Calculated properties

With r²SCAN+rVV10, we obtain for As1 Ba12 Pt5 (space group #12) a volume of 45.8 A^3/atom.
With r²SCAN+rVV10, we obtain for Ba2 Hf1 S2 Se2 (space group #139) a bulk modulus B of 60 GPa.